Simulation summary

With LDA, we obtain for a sheet of TaInPBr (remark: doubtful) a work function of 3.88 eV.
With r²SCAN, we obtain for a two-dimensional (2D) nanosheet of TaS$_2$ (tantalum disulfide) (both in-plane lattice constants changed by +4%) a work function of 6.15 eV.
Calculations on a sheet of Ge with revPBE+D3(BJ) (remark: doubtful) yield a work function of 4.62 eV.
Calculations on a two-dimensional (2D) nanosheet of VSe$_2$ (vanadium diselenide) (uniaxially strained by -0.5% along a shortest lattice vector) with GGA-PBE (remark: not the ground state) yield a work function of 5.00 eV.
Calculations on a two-dimensional (2D) nanosheet of TaWS$_3$Se (in-plane uniaxial ε = +2%, ⊥ shortest lattice translation, other dimensions kept constant) with RPBE (remark: doubtful) yield a work function of 5.50 eV.
Calculations on a sheet of GaSbTe3 with GGA-PBEsol yield a work function of 4.95 eV.
Calculations on a sheet of AlGaCdS4 (on the lattice of AlGaMgS4) with GGA-PBE (remark: doubtful) yield a work function of 6.48 eV.
With GGA-PBE, we obtain for a two-dimensional (2D) nanosheet of ReMoS$_2$Se$_2$ (both in-plane lattice constants changed by +0.5%) (remark: doubtful) a work function of 4.07 eV.
Calculations on a two-dimensional (2D) nanosheet of SnWS$_2$Se$_2$ with optB86b-vdW yield a work function of 5.82 eV.
Calculations on a two-dimensional (2D) nanosheet of TaSe$_2$ (tantalum diselenide) (lattice parameters set to VSe$_2$ values) with GGA-PBEsol yield a work function of 4.86 eV.
With GGA-PBEsol, we obtain for a two-dimensional (2D) nanosheet of TaMoS$_4$ a work function of 6.01 eV.
Calculations on a two-dimensional (2D) nanosheet of CoPd$_5$Br$_2$ with GGA-PBEsol yield a work function of 4.99 eV.
With GGA-PBEsol, we obtain for a sheet of HfTiSe2Te2 (-1.2% uniaxial strain in its plane, at right angles to a shortest lattice vector) a work function of 5.04 eV.
Calculations on a two-dimensional (2D) nanosheet of TiSeTe with GGA-PBEsol yield a work function of 5.25 eV.
With GGA-PBE, we obtain for a two-dimensional (2D) nanosheet of Hf$_3$TaS$_6$Se$_2$ (both in-plane lattice constants changed by +3%) a work function of 5.26 eV.
With HSE, we obtain for a two-dimensional (2D) nanosheet of HfVS$_4$ (remark: doubtful: this k-mesh is coarse for a metal) a work function of 6.32 eV.